Simulation summary

According to r2SCAN-D4//ωB97X-D3(BJ), the gas-phase dissociative ionization e⁻ + BMe2Br → BMe2⁺ + Br + 2 e⁻ (remark: not checked against measurements) has an Eth (thermochemical, 0 K) of 10.57 eV. At the rev-vdW-DF2 level, substitutional Sb at a top-layer Si site of the Si-terminated Mo3Si(110) surface (remark: this method missed its lab check on pure metals) shows a ΔE_sub (Sb from SbH3(g) − 3/2 H2(g), Si to Si(s)) of -1.96 eV and a seg. energy (ref. like site at depth 3.2 Å, negative favors this site) of -2.34 eV.